Formula	Symmetry	Case	Theory	Result
La2NiCu2	C2/m	-	DFT-r2SCAN	calculated density 7.03 g/cc; E_compound − E_competing phases 7 meV atom⁻¹; crystal binding energy relative to isolated atoms 4.28 eV/atom; density of states at the Fermi level 0.55 per eV per atom
AuInO2	No. 166	-	r2SCAN+rVV10	volume per atom 14.6 Å³ per atom
Li2MgO2	No. 164	(11-20)-oriented surface, atoms: as cut	band alignment in G0W0 (on r2SCAN's bands)	G0W0 ionization potential 7.46 eV; E_vac − E_CBM (G_0W_0) -0.97 eV
Cs2PbW3O12	No. 165	-	DFT-r2SCAN	calculated density 4.93 g/cc; E_compound − E_competing phases 105 meV atom⁻¹; crystal binding energy relative to isolated atoms 5.51 eV/atom
MgHf12N6S12	No. 162	-	DFT-r2SCAN	incompressibility 98 GPa
Ta49Si15	No. 1	-	DFT-r2SCAN	total magnetic moment per atom 0.00 Bohr magnetons per atom
ScZrFe2GeSi	No. 51	-	DFT-r2SCAN	volume per atom 16.1 Å³ per atom
Sr9Bi2Te6	No. 12	-	r2SCAN+rVV10	ΔHf -1.73 eV/atom
sodium metagermanate (Na2GeO3)	No. 36	(100)-oriented surface	DFT-PBEsol	E_vac − E_VBM 4.89 eV
TlMo3Se3	P63/m	-	DFT-r2SCAN	modulus of elasticity in shear 21 GPa; E 53 GPa
MgPt3	Pm-3m	(110) surface	DFT-r2SCAN	surface energy σ 1.81 J m⁻²
LaZnAsO	R-3m	-	DFT-HSE06	volume per atom 19.5 Å³ per atom